First-principles data

DFT (r2SCAN) gives Ruddlesden-Popper HfSr2O4 [I4/mmm] a mass density of 6.51 g/cm^3, an energy above the lowest-energy combination of other phases of 25 meV atom⁻¹ and a cohesive energy of the solid of 6.48 eV per atom. DFT (r2SCAN) predicts that CuLaGeN [P4/nmm] has a mass density of 7.25 g/cm^3, an energy above the lowest-energy combination of other phases of -34 meV atom⁻¹, a cohesive energy of the solid of 4.98 eV per atom and a total DOS at the Fermi energy of 0.21 per eV per atom. DFT (r2SCAN) predicts that PtZn2O4 [P4_122] has a mass density of 8.29 g/cm^3, an energy above the lowest-energy combination of other phases of -31 meV atom⁻¹ and a cohesive energy of the solid of 4.06 eV per atom. r2SCAN+rVV10 predicts that Ba4Pt2HfTiO12 [P63mc] has a mass density of 8.24 g/cm^3, an energy above the lowest-energy combination of other phases of -11 meV atom⁻¹ and a cohesive energy of the solid of 6.05 eV per atom. DFT (r2SCAN) gives In2Ti5N3 [R-3m] a mass density of 6.37 g/cm^3, an energy above the lowest-energy combination of other phases of 12 meV atom⁻¹, a cohesive energy of the solid of 5.60 eV per atom and a total DOS at the Fermi energy of 0.59 per eV per atom. DFT (r2SCAN) predicts that CsLaTaNbO7 [Cm] has a mass density of 6.33 g/cm^3 and a cohesive energy of the solid of 6.70 eV per atom. DFT (r2SCAN) gives TaSc4C4 [C2/m] a mass density of 5.47 g/cm^3, an energy above the lowest-energy combination of other phases of 11 meV atom⁻¹, a cohesive energy of the solid of 6.76 eV per atom and a total DOS at the Fermi energy of 0.11 per eV per atom. DFT (r2SCAN) predicts that B4AsP3 [I-42m] has a mass density of 3.61 g/cm^3, an energy above the lowest-energy combination of other phases of 14 meV atom⁻¹ and a cohesive energy of the solid of 5.09 eV per atom.